We ran rev-vdW-DF2 on CHC adsorbed on Ru(0001) precovered with 3.9 CO per nm² (1.02 nm² cell) and found that its net atoms-in-molecules (AIM) charge of the adsorbate is -0.73 e, its Δφ on adsorption is -0.06 eV and its highest harmonic wavenumber of the adsorbate is 3047 cm-1. When [Co(H<sub>2</sub>O)<sub>6</sub>]²⁺ + C<sub>6</sub>H<sub>5</sub>O<sub>3</sub>⁻ = [Co(C<sub>6</sub>H<sub>5</sub>O<sub>3</sub>)(H<sub>2</sub>O)<sub>4</sub>]⁺ + 2 H<sub>2</sub>O (aqueous) (ligand, in any protonation state: maltolate) is calculated with ωB97M-V/SMD//B3LYP-D4 with 12 explicit outer waters (remark: this method missed its lab check; the method's mean absolute error on like measurements is 1.8 log units), the binding constant expressed as log10 K at 25 °C is 8.4 and the ΔG° of reaction at 25 °C is -47.8 kJ mol⁻¹. When a 2-atom Cu cluster on monolayer 1T-PtSe2 (lowest flat-lying form) is calculated with r2SCAN+rVV10, the smallest Cu-Cu separation within the cluster is 2.37 Å, the distance to the nearest surface Se atom is 2.36 Å, the cluster net charge from Bader analysis is 0.57 e, the Hirshfeld-partitioned net spin moment on the supported cluster is 0.0 μ_B and the adhesion energy relative to the free cluster frozen in its supported geometry (positive = bound) is 2.36 eV. When Co on Si's site in MoSi2 [I4/mmm] is calculated with PBEsol (remark: not checked against measurements), the defect formation energy relative to the lowest-energy Co site at the Mo-rich limit where a native defect becomes spontaneous is 0.00 eV, the defect formation energy relative to the lowest-energy Co site at the Si-rich limit where a native defect becomes spontaneous is 5.33 eV and the relative formation energy of Co (most stable site = 0) at chemical potentials midway between the two limits is 1.01 eV. We ran r2SCAN ΔSCF on Ru at an interstitial site in corundum (aluminium oxide) (charge -2, atom: O with 4 Al at 1.80 to 2.33 Å, 1 Ru at 2.03 Å and 2 O at 2.20 to 2.28 Å, part of the defect) (remark: such values missed their lab check) and found that its O 1s BE shift vs. pristine crystal is -2.47 eV, its initial-state O 1s binding-energy shift with respect to the pristine crystal is -2.06 eV and its final-state contribution to the O 1s core-level shift relative to the perfect crystal is -0.41 eV. When the aqueous cleavage of the Al-N bond of [Al(OH)3-NH2]⁻ (a cluster model of AlN in an alkali) by acid hydrolysis with H3O⁺ (1 M etchant, +3 explicit H2O, hydrolytic cleavage) is calculated with ωB97M-V/SMD//B3LYP-D4 (remark: this method missed its lab check; the metal has fewer neighbors than in many solids, so may react far more easily than its film; the metal may hold too few waters; ωB97M-V's barriers on metals are below measured ones), the activation free energy at 25 °C (largest rise from the reactants or any earlier minimum) is 29.1 kJ mol⁻¹ and the decadic logarithm of the Eyring–Polanyi rate per bond in s⁻¹ at 25 °C with etchant at 1 mol dm⁻³ is 7.7. When gaseous TaO(OH)2 (name: dihydroxooxotantalum) is calculated with CCSD(T)//ωB97X-D3(BJ) (remark: not checked against measurements), the ionisation energy (vertical) is 8.23 eV, the adiabatic IE is 7.78 eV, the vertical electron affinity (VEA) is 1.10 eV, the adiabatic electron affinity E<sub>ea</sub> is 1.26 eV and the vertical photodetachment energy of the anion is 1.34 eV. When P21/c HfO<sub>2</sub> with 6.25% of the cations replaced by Sc and 6.25% by Ta (fully relaxed, single Hf<sub>28</sub>Sc<sub>2</sub>Ta<sub>2</sub>O<sub>64</sub> SQS) is calculated with r2SCAN (remark: not checked against measurements), the total energy difference with respect to the polar Pca2_1 polymorph is -61.9 meV per formula unit. We ran B2GP-PLYP-D3(BJ)//ωB97X-D3(BJ) on the gas-phase dissociative ionization e⁻ + GeH3(iPr) → GeH3 + iPr⁺ + 2 e⁻ (remark: not checked against measurements) and found that its thermochemical threshold E<sub>th</sub>(0 K) is 10.36 eV. We ran r2SCAN on an O atom (bonded to 2 Ga and 2 Zn; 3.48 Å from the defect) at an O vacancy (charge 0; the missing O was bonded to 2 In, 1 Ga and 1 Zn; nearest metals In at 1.9 Å, Zn at 2.0 Å, Ga at 2.0 Å, In at 2.1 Å and Zn at 3.3 Å) in amorphous InGaZnO4 (remark: such values missed their lab check; a learned potential made the glass; the sign means little, as η is near 1) and found that its C_Q(¹⁷O) is -3.52 MHz and its electric-field-gradient (EFG) asymmetry η is 0.97. We ran PBE0-D3(BJ)//ωB97X-D3(BJ) on the gas-phase dissociative ionization e⁻ + RuCp(CO) → RuCp⁺ + CO + 2 e⁻ (remark: not checked against measurements) and found that its thermochemical threshold E<sub>th</sub>(0 K) is 8.24 eV. When cyclo[CH(SiI<sub>3</sub>)CHCHCHCH]* → Cp(ads) + SiI<sub>3</sub>* on the Si-terminated (10-12) surface of NbSi<sub>2</sub> is calculated with harmonic transition-state theory on RPBE//rev-vdW-DF2 (remark: the reactant is unbound in this method, so this means little), the log10(k<sub>f</sub>/s⁻¹) at 200 °C is 7.4, the log10(k<sub>f</sub>/s⁻¹) at 300 °C is 8.6 and the log10(k<sub>f</sub>/s⁻¹) at 400 °C is 9.5.